DFT results

PET-MAD-S 1.6 (machine-learned potential) gives tetragonal AsIn₂P in No. 122 (uniaxial [001] strain of +1.5%) an energy relative to the unstrained cell of 1.130 meV/atom and a uniaxial stress, positive in tension of 0.811 GPa. LDA predicts that trigonal Cu₂Ru₄Ta₃Ti₃ in No. 164 (+2.4% (0001) biaxial strain) (remark: doubtful: the average over energy may be far from the value at the Fermi level itself, and can even change the other way) has a density of states within about 0.4 eV of the Fermi level of 0.666 states/eV per atom.